Simulation summary

We ran r2SCAN+rVV10, against HSE06's band edges on Ge_Se in orthorhombic RbErZnSe3 in Cmcm, no. 63 (remark: 4f levels left out) and found that its defect's donor level, below the conduction-band bottom is 2.37 eV.

When orthorhombic Mn4SiP in Pnma, no. 62 is calculated with DFT-r2SCAN, the energy of formation is -0.43 eV per atom.